MgO in Fm3̄m, #225, mercury substituting for magnesium (Hg_Mg), charge -1, spin 1/2, about Oh symmetry, nucleus: Mg with 6 O at 2.10 to 2.11 Å, 5.15 Å from the atom with the most spin, mean of 24 alike | r2SCAN on HSE06 geometries | ²⁵Mg nuclear quadrupole coupling constant 0.45 MHz | Voronoi spin population of the atom 0.001 electrons